compound	symmetry	case	functional	remark	result
Tl₂NiTiO₆	P2₁/c	-	r2SCANh	-	calculated bandgap energy 1.47 eV
Ti₆Ta₂CN₇	R3̄m	-	r2SCAN	-	density 7.99 g/cm^3; energy above the lowest-energy combination of other phases 44 meV/atom; energy of cohesion 6.99 eV/atom; electronic density of states at the Fermi level N(EF) 0.39 per eV per atom
CdCN₂	P6₃/mmc	-	HSE06	-	calculated min. direct gap 3.47 eV; calculated fundamental gap including spin–orbit effects 3.45 eV
LiMg6N4	P-43m	(211) surface	PBEsol	perhaps lowered by a distortion	E_surf 0.15 J m-2